First-principles data

HSE06 gives Ta3V3CN2 (P3m1) a computed band-gap energy of 0.00 eV. rVV10 predicts that Ba1 Bi2 O4 (R-3m, rhombohedral) has an average electron effective mass of 0.67 m₀. r2SCAN+SOC gives Co3 Ir1 Nb4 (I4/mmm, tetragonal) (uniaxially strained by -3% along [110]) a volume of 14.4 Å3/atom. PBEsol gives Ge1 Si3 Sn2 (P3m1, trigonal) a lowest ω_opt(Γ) (< 0 if imaginary) of 49.07 cm-1. HSE06 predicts that Hf1 Li2 O6 W1 (R-3, rhombohedral) has an elastic stiffness coefficient c13 of 106.9 GPa, an elastic stiffness coefficient c33 of 262.1 GPa, an elastic stiffness coefficient c44 of 113.1 GPa, a Voigt-Reuss-Hill Poisson ratio ν_VRH of 0.232, a longitudinal sound velocity vl (polycrystalline) of 6.150 km/s and a transverse acoustic velocity vT in polycrystalline form of 3.635 km/s. PBEsol gives L12 Pt3Sn (Pm-3m) a lowest ω_opt(Γ) (< 0 if imaginary) of 90.85 cm-1. vdW-DF3-opt2 predicts that Cd2 Mg2 S3 Se1 (Amm2, orthorhombic) (remark: doubtful: it includes the strain energy of another functional's geometry) has a formation energy of -1.10 eV/atom. r²SCAN predicts that Mg3Zn3S2Se4 (Cm) (remark: doubtful) has a directionally averaged hole effective mass (harmonic mean) of 0.490 m₀.